{"compound": "K₂Ta₄Cr₂O₁₃", "space_group": "C2/m, #12", "method": "PBE+U", "net spin moment [μ_B/atom]": 0.38}
{"compound": "Mg₂BePAs", "space_group": "P3m1, #156", "method": "PBE", "cell volume per atom [Å³/atom]": 18.0}
{"compound": "D022 TaAl₃", "method": "PBE", "density of states within about 0.2 eV of the Fermi energy [states/eV per atom]": 0.167, "mean magnitude of the group velocity on the Fermi surface [10⁵ m/s]": 3.592}
{"compound": "ZnSiO₃", "space_group": "R32, #155", "system": "uniaxial [0001] strain of -1%", "method": "rigid-ion Morse (force field)", "E_strain [meV per atom]": 1.199, "uniaxial tensile stress (negative in compression) [GPa]": -4.311}
{"compound": "Hf₃NbSi₈", "space_group": "C222, #21", "method": "PET-OMat-S (machine-learned potential)", "remark": "without LO-TO splitting", "highest phonon wavenumber at q = 0 (without LO–TO splitting) [1/cm]": 373}
{"compound": "Ta₄NbCr₃C₄", "space_group": "Pm, #6", "method": "r2SCAN", "cell length a [Å]": 4.722, "b-axis lattice constant [Å]": 3.032, "unit-cell edge length c [Å]": 10.38, "D_calc [g/cm³]": 11.43, "nearest-neighbor distance averaged over all atoms [Å]": 2.061, "angle between the a and c axes of the conventional cell [deg]": 92.80}
{"compound": "Bi₃InS₃Se₃", "space_group": "R3m, #160", "system": "(001) biaxial strain, ε = +1%", "method": "PET-MAD-S 1.6+D3(BJ) (machine-learned potential)", "cell volume per atom [Å³/atom]": 26.6}
{"compound": "Ge₂SeTe", "system": "atomically thin sheet, uniaxial strain ε_yy = +2%, y in-plane and ⊥ shortest lattice vector", "method": "PBE0@PBE", "theoretical bandgap [eV]": 1.61}
{"compound": "Mo₄SeTe₇", "space_group": "P3m1, #156", "method": "LDA", "cell volume per atom [Å³/atom]": 23.9}
{"compound": "Ag3Cl2Br", "space_group": "I4/mmm", "method": "PBE", "cell volume per atom [Å³/atom]": 23.0}
{"compound": "Al₃B₅N₈", "space_group": "Cm, #8", "system": "uniaxial ε_[100] = +2%, ε_⊥ = 0", "method": "r2SCAN", "conduction-band effective mass [m_0]": 0.40}
{"compound": "Al₂PAs", "space_group": "P4̄m2, #115", "system": "uniaxial [110] strain of +1%", "method": "PBEsol", "mean transverse strain ε_trans [%]": -0.335}